Simulation summary

| formula | case | method | remark | barrier for 10 Å migration out of its deepest site [eV] |
|---|---|---|---|---|
| single Rh interstitial in silicon-rich amorphous SiN:H with 13% H content | q = +1, mean over supercells | r2SCAN | not checked against measurements; the glass is a bond-switching model; a lower path may be missing; the glass settles at the lowest site, which raises the barrier | 3.24 |
| La atom dissolved interstitially in amorphous Ta3N5 | q = +3, mean over supercells | HSE06 on r2SCAN geometries | not checked against measurements; a learned potential made the glass; a lower path may be missing | 6.46 |
| an extra Al atom in hydrogenated amorphous silicon, with 10% H | charge +1, mean over cells | r2SCAN+rVV10 on r2SCAN geometries | not checked against measurements; a learned potential made the glass; a saddle is unconfirmed; may be too low, as a lower state was found; a lower path may be missing | 1.82 |
| single Ti interstitial in amorphous SiOₓ, x = 1.5 | q = +1, mean over supercells | DD-PBE0 on r2SCAN geometries | not checked against measurements; the glass is a bond-switching model; charge or spin leaves the guest in some cells; an electronic state is unsure | 1.32 |
| Y atom dissolved interstitially in amorphous AlN | q = +1, mean over supercells | r2SCAN+rVV10 on r2SCAN geometries | not checked against measurements; a learned potential made the glass; a lower path may be missing | 4.45 |
| Sc atom dissolved interstitially in amorphous Si2N2O | q = +1, mean over supercells | HSE06 on r2SCAN geometries | not checked against measurements; a learned potential made the glass; a lower path may be missing; the guest binds to a flaw of the glass in some cells; the glass settles at the lowest site, which raises the barrier | 3.98 |
| La atom dissolved interstitially in amorphous Zn2SiO4 | q = +3, mean over supercells | r2SCAN | not checked against measurements; a learned potential made the glass; a lower path may be missing | 3.61 |
| Ca atom dissolved interstitially in amorphous In2O3 | q = +2, mean over supercells | r2SCAN | not checked against measurements; a learned potential made the glass | 2.76 |